Calculated properties

At the r2SCAN level, a Ga dangling bond with three N back-bonds where Zn replaces the Ga, near the Si3N4/Al0.25Ga0.75N interface on the polar faces (0.6 Å into the Al0.25Ga0.75N from interface 1, the metal face, (0001), of Al0.25Ga0.75N against Si3N4) (remark: one site in one model; shallow levels aren't counted) shows a lowest-energy charge state over the entire Al0.25Ga0.75N bandgap of 0.00 e.